Si on W's site beside a vacancy of Se in free-standing monolayer 2H-WSe2 by r2SCAN+rVV10 → most stable charge state for E$_{F}$ at midgap 0.00 e